Simulation summary

Within rev-vdW-DF2, the band of the scissor of CH2 bonded to C and Si (one mode per cell) at the reacting site after the step Si-H* + Si(nPr)Cl3 → Si-Si(nPr)Cl2* + HCl on H-terminated Si(100)-(2×1) (one H per dimer atom) (1.2 nm² per periodic cell) (remark: not checked against measurements; the product may have lower forms) is found to have a surface-normal component of the infrared intensity per cell of 0.9 km/mol.
Within r²SCAN+rVV10, the band of the bend of OH bonded to Si (mixed with the Si-O stretch of OH bonded to Si; one mode per cell) at the reacting site before the step O-H* + SiMe3(NMe2) → O-SiMe3* + HNMe2 on dried a-SiO2 surface (strained, exposed Si, 1.4 free OH nm⁻²) (1.5 nm² per periodic cell) (remark: not checked against measurements; one small patch, and a learned potential made the glass) is found to have a surface-normal component of the infrared intensity per cell of 54 km/mol.